Calculated properties

r²SCAN+rVV10 predicts that the (100) facet of MnAg3Se4 (I-42m, No. 121) (11.7 Å film) (remark: doubtful: it includes the strain energy of another functional's geometry) has a specific surface energy of 0.35 J m-2.